Computed values

We ran r2SCAN+rVV10//rev-vdW-DF2 on the surface step CH3C(C)O(ads) → CH3CC(ads) + O(ads) on CsCl-structured RuSi(110) with mixed Ru/Si termination (remark: the same calculation in rev-vdW-DF2 missed its lab check; the barrier may be far too high, as the path may not begin at the reactant's lowest pose) and found that its activation energy (Ea) relative to the adsorbed reactant state is 0.67 eV.
We ran optB88-vdW//rev-vdW-DF2 on the reaction CH3CH* → CH3C* + H* on Mo(111) (remark: the same calculation in rev-vdW-DF2 missed its lab check) and found that its activation energy (Ea) relative to the adsorbed reactant state is 0.34 eV.